First-principles data

At the HSE06 level, a La$_{\mathrm{Zr}}$-Sc$_{\mathrm{Zr}}$ pair in m-ZrO$_2$ (charge -1, spin 1/2, about C1 symmetry, nucleus: Zr with 7 O at 2.02 to 2.37 Å, 2.09 Å from the atom with the most spin) (remark: this charge is never the stable one; the isotropic part lacks core polarization) shows an axial hyperfine parameter b of ⁹¹Zr (defined by A∥ = a + 2b) of -0.65 MHz.